Calculated properties

Q: What does HSE06 on r²SCAN geometries give for an O atom (bonded to 2 In and 1 Ga; to 2 In, 1 Ga and 1 Zn without the defect; 3.00 Å from the defect) at interstitial H (charge +1; as a hydroxyl; nearest metals In at 2.6 Å, In at 2.7 Å, Zn at 2.8 Å, Zn at 3.0 Å and In at 3.1 Å) in amorphous InGaZnO4 of low density (5.53 g/cm³) (remark: such values missed their lab check; a learned potential made the glass)?
A: The electric quadrupole coupling constant C_Q of the O-17 nucleus is 6.45 MHz.